Computed values

With SG4, we obtain for ScPdNi₄ intermetallic (F4̄3m) (+1.5% uniaxial strain along [110]) a calculated band gap of 0.00 eV.
With PBEsol, we obtain for K₂SrCd₂S₄ (potassium strontium cadmium sulfide) (C2/m) a static dielectric constant of 11.5.
With r2SCAN, we obtain for NbO-type MoN a calculated band gap of 0.00 eV. Experimentally, MoN (phase not stated) has a band gap of 0 eV (a metal, no gap).
With r2SCAN+rVV10, we obtain for TiTaB₂ (titanium tantalum boride) (Amm2) a volume of 10.8 Å³/atom.
With HSE06, we obtain for CsGeSbI6 (P312) (at 3 GPa) a calculated smallest direct gap of 2.732 eV.
With PBEsol, we obtain for RbF2 (I4/mmm) (+2% uniaxial strain along [100]) (remark: without LO-TO splitting) a highest zone-center phonon of 424 cm-1.
Calculations on Ga₂BNAs₂ (Cm) with WC yield a calculated band gap of 0.00 eV.
With PBEsol, we obtain for delafossite CuAlO₂ (R3̄m) a calculated band gap of 1.94 eV.
Calculations on BaCd₂AuZn intermetallic (I4mm) with r2SCAN yield a resistivity times mean free path, ρλ (along c) of 16.16 10⁻¹⁶ Ω m².
Calculations on rock-salt ZrN (Fm-3m) (+3% biaxial strain in the (111) plane, other dimensions held) with PBEsol yield a resistivity at 300 K of 15.1 μΩ cm. Experiment gives unstrained ZrN (rock-salt, Fm-3m) a resistivity of 13.6 μΩ cm (bulk, approximate).
With SevenNet-l3i5 (machine-learned potential), we obtain for BaRhSiO6 (P312) (remark: without LO-TO splitting) a highest zone-center phonon of 629 cm-1.
With PET-OMat-S (machine-learned potential), we obtain for TiMoRu3Ir3 (P4mm) a lowest optical phonon at the zone centre (negative if imaginary) of 108.4 cm⁻¹.